When Mo₇Co₆ [R3̄m, no. 166] (+4.5% strain along [11̄00], no Poisson relaxation) is calculated with EAM (force field), the elastic strain energy is 27.33 meV/atom and the σ (uniaxial, tension positive) is 13.68 GPa. We ran r2SCAN meta-GGA on Ga₃Al₃P₄N₂ [P3m1, no. 156] ((112̄0)-plane biaxial strain: -3.6%) and found that its elastic strain energy is 33.83 meV/atom and its mean in-plane normal stress in the tension-positive convention is -9.177 GPa. We ran EAM (force field) on Co5Ni4 [I4/mmm] (+1.5% shear strain between [001] and [110]) and found that its elastic strain energy is 0.714 meV/atom and its σ_shear is 1.279 GPa. We ran PBEsol+D3 on Ca₅Bi₂O₂ [P4/mmm, no. 123] ((001)-plane biaxial strain: +1.2%) and found that its elastic strain energy is 2.881 meV/atom and its mean in-plane normal stress in the tension-positive convention is 1.623 GPa. When Hg3GeO4 [P1] (-1.5% biaxial strain in the (100) plane) is calculated with rev-vdW-DF2, the elastic strain energy is 2.557 meV/atom and the mean in-plane normal stress in the tension-positive convention is -1.334 GPa. We ran MACE-MPA-0 (machine-learned potential) on RuZrNbN₂ [R3m, no. 160] (under uniaxial strain of -3% in the [0001] direction) and found that its elastic strain energy is 8.704 meV/atom and its σ (uniaxial, tension positive) is -7.318 GPa. When C40 molybdenum disilicide (-1.5% strain along [112̄0], no Poisson relaxation) is calculated with PET-MAD-S 1.6 (machine-learned potential), the elastic strain energy is 3.350 meV/atom and the σ (uniaxial, tension positive) is -5.584 GPa. When PtCo₃Al₄ [P4/mmm, no. 123] (under uniaxial strain of +0.75% in the [110] direction) is calculated with PET-MAD-S 1.6 (machine-learned potential), the elastic strain energy is 0.295 meV/atom and the σ (uniaxial, tension positive) is 0.967 GPa. We ran Stillinger-Weber (force field) on Cd₃Zn₂Se₃Te₂ [Cm, no. 8] (under uniaxial strain of -1.5% in the [100] direction) and found that its elastic strain energy is 1.537 meV/atom and its σ (uniaxial, tension positive) is -1.172 GPa. We ran r2SCAN meta-GGA on In3Ga2BSb6 [P3m1] (+1% biaxial strain in the (11-20) plane) and found that its elastic strain energy is 1.734 meV/atom and its mean in-plane normal stress in the tension-positive convention is 0.979 GPa. We ran DFT (PBEsol) on copper indium telluride (CuInTe₂) [Pmn2₁, no. 31] ((001)-plane biaxial strain: +3%) and found that its elastic strain energy is 8.306 meV/atom and its mean in-plane normal stress in the tension-positive convention is 1.430 GPa. We ran r2SCAN meta-GGA on La6UO12 [R-3] (+1.5% biaxial strain in the (0001) plane, other dimensions held) and found that its elastic strain energy is 6.895 meV/atom and its mean in-plane normal stress in the tension-positive convention is 4.225 GPa. We ran PET-OMat-S (machine-learned potential) on Cs₂AlGaC₄O₁₂ [P1̄, no. 2] (under uniaxial strain of +2% in the [100] direction) and found that its elastic strain energy is 1.940 meV/atom and its σ (uniaxial, tension positive) is 2.252 GPa. When Cd₃CaO₄ [Cmmm, no. 65] ((001)-plane biaxial strain: -0.5%) is calculated with PET-MAD-S 1.6 (machine-learned potential), the elastic strain energy is 0.422 meV/atom and the mean in-plane normal stress in the tension-positive convention is -1.056 GPa. We ran MACE-MPA-0 (machine-learned potential) on Ba3Sr2CaPd3Ag3 [C2] (-2% biaxial strain in the (100) plane) and found that its elastic strain energy is 4.624 meV/atom and its mean in-plane normal stress in the tension-positive convention is -1.223 GPa. We ran PET-OMat-S (machine-learned potential) on Pd₂CuIn [P4/mmm, no. 123] ((110)-plane biaxial strain: -2%) and found that its elastic strain energy is 8.202 meV/atom and its mean in-plane normal stress in the tension-positive convention is -4.141 GPa. We ran PET-OMat-S (machine-learned potential) on Zn₆STe₅ [P3m1, no. 156] ((101̄0)-plane biaxial strain: -1.5%) and found that its elastic strain energy is 3.265 meV/atom and its mean in-plane normal stress in the tension-positive convention is -1.276 GPa. We ran HSE06 hybrid DFT on A15 niobium-tin [Pm3̄n, no. 223] ((110)-plane biaxial strain: -3%) and found that its elastic strain energy is 13.02 meV/atom and its mean in-plane normal stress in the tension-positive convention is -7.823 GPa. When 3R-molybdenum diselenide (under uniaxial strain of -1% in the [0001] direction) is calculated with PET-OMat-S+D3(BJ) (machine-learned potential), the elastic strain energy is 0.344 meV/atom and the σ (uniaxial, tension positive) is -0.566 GPa. When Mn₃Co₅ [Pmm2, no. 25] ((001)-plane biaxial strain: +3%) is calculated with MEAM (force field), the elastic strain energy is 15.92 meV/atom and the mean in-plane normal stress in the tension-positive convention is 7.240 GPa. We ran rigid-ion Morse (force field) on LiMgFeO₃ [Imm2, no. 44] (under uniaxial strain of +0.75% in the [001] direction) and found that its elastic strain energy is 0.353 meV/atom and its σ (uniaxial, tension positive) is 1.734 GPa. When a 2D sheet of lead iodide (PbI₂) (+0.5% in-plane biaxial strain) is calculated with PET-OMat-S (machine-learned potential), the elastic strain energy is 0.173 meV/atom and the mean normal membrane stress (tension positive) is 0.088 N/m. When Ba₂Sr₄N₃H₃ [C2/m, no. 12] ((010)-plane biaxial strain: +0.5%) is calculated with PET-MAD-S 1.6 (machine-learned potential), the elastic strain energy is 0.245 meV/atom and the mean in-plane normal stress in the tension-positive convention is 0.365 GPa. We ran DFT (PBEsol) on InAl3N4 [Pm] (+1% biaxial strain in the (001) plane) and found that its elastic strain energy is 2.384 meV/atom and its mean in-plane normal stress in the tension-positive convention is 3.395 GPa.